First-principles data

[LDA] ordered Hf0.25Zr0.75CoNiIn [P-43m, cubic]: DOS near EF (about ±0.4 eV) = 0.826 states/eV per atom, spin polarization near EF = -5.23 %, maximum atom-resolved spin moment = 0.365 Bohr magnetons